Calculated properties

compound	system	functional	remark	structural energy difference relative to the R3m form [meV per atom]
wurtzite SiC	wurtzite starting geometry	r²SCAN	doubtful: it includes the strain energy of another functional's geometry	4.20